When the Sc4TiN5(001) surface (I4/mmm, no. 139) is calculated with the study of adsorption in HSE06 (starting from r2SCAN's structures), the adsorption energy E_ads of O at the HSE06 level is 0.302 eV.

We ran the study of adsorption in HSE06 (starting from r2SCAN's structures) on the (0001) surface of Nb2InC MAX phase (P63/mmc) and found that its adsorption energy E_ads of O at the HSE06 level is -2.661 eV.

When the Cu2HgSnTe3Se(001) surface (Cm, no. 8) is calculated with the study of adsorption in HSE06 (starting from r2SCAN+rVV10's structures) (remark: on one of two sides that nearly tie), the adsorption energy E_ads of O at the HSE06 level is 1.94 eV, the adsorption energy E_ads of S at the HSE06 level is 0.91 eV and the difference in adsorption energies (O minus S) at the HSE06 level is 1.03 eV.

We ran the study of adsorption in HSE06 (starting from r2SCAN+rVV10's structures) on the ordered GeSe0.2S0.8(010) surface (P2_1/c, no. 14) and found that its adsorption energy E_ads of O at the HSE06 level is 1.31 eV, its adsorption energy E_ads of S at the HSE06 level is 0.60 eV and its difference in adsorption energies (O minus S) at the HSE06 level is 0.72 eV.

We ran the study of adsorption in HSE06 (starting from r2SCAN's structures) on the boron subarsenide(01-12) surface (R-3m, no. 166) and found that its adsorption energy E_ads of O at the HSE06 level is 0.54 eV, its adsorption energy E_ads of S at the HSE06 level is -1.53 eV and its difference in adsorption energies (O minus S) at the HSE06 level is 2.07 eV.

We ran the study of adsorption in HSE06 (starting from r2SCAN's structures) on the orthorhombic copper germanium selenide(010) surface (Imm2, no. 44) and found that its adsorption energy E_ads of O at the HSE06 level is 2.48 eV.

We ran the study of adsorption in HSE06 (starting from r2SCAN's structures) on the V4W3(110) surface (I4/mmm, no. 139) and found that its adsorption energy E_ads of O at the HSE06 level is -2.455 eV.

When the W4Mo5(110) surface (I4/mmm, no. 139) is calculated with the study of adsorption in HSE06 (starting from r2SCAN's structures), the adsorption energy E_ads of O at the HSE06 level is -1.76 eV, the adsorption energy E_ads of N at the HSE06 level is -2.12 eV and the difference in adsorption energies (N minus O) at the HSE06 level is -0.364 eV.

When the Ag2HgGeTeSe3(010) surface (Cm, no. 8) is calculated with the study of adsorption in HSE06 (starting from r2SCAN+rVV10's structures), the adsorption energy E_ads of O at the HSE06 level is 1.60 eV, the adsorption energy E_ads of S at the HSE06 level is 0.64 eV and the difference in adsorption energies (O minus S) at the HSE06 level is 0.958 eV.

When the rock-salt zirconium nitride(100) surface is calculated with the study of adsorption in HSE06 (starting from r2SCAN's structures), the adsorption energy E_ads of O at the HSE06 level is -0.834 eV.

We ran the study of adsorption in HSE06 (starting from r2SCAN's structures) on the aluminum arsenide(110) surface and found that its adsorption energy E_ads of O at the HSE06 level is 0.41 eV, its adsorption energy E_ads of S at the HSE06 level is -0.02 eV and its difference in adsorption energies (O minus S) at the HSE06 level is 0.427 eV.

When the SmNbSi(001) surface (P4/nmm, no. 129) is calculated with the study of adsorption in HSE06 (starting from r2SCAN's structures), the adsorption energy E_ads of O at the HSE06 level is -1.434 eV.

When the (001) surface of WSi (P4/nmm) is calculated with the study of adsorption in HSE06 (starting from r2SCAN's structures), the adsorption energy E_ads of O at the HSE06 level is -0.333 eV.

When the Hf2Cr2C3(31-1) surface (C2/m, no. 12) is calculated with the study of adsorption in HSE06 (starting from r2SCAN's structures), the adsorption energy E_ads of O at the HSE06 level is -2.364 eV.

We ran the study of adsorption in HSE06 (starting from r2SCAN+rVV10's structures) on the terbium(III) telluride(010) surface (Fddd, no. 70) and found that its adsorption energy E_ads of O at the HSE06 level is 0.56 eV, its adsorption energy E_ads of S at the HSE06 level is -0.19 eV and its difference in adsorption energies (O minus S) at the HSE06 level is 0.75 eV.

We ran the study of adsorption in HSE06 (starting from r2SCAN's structures) on the Hg2Ge2AsP3(201) surface (C2, no. 5) and found that its adsorption energy E_ads of O at the HSE06 level is 0.54 eV.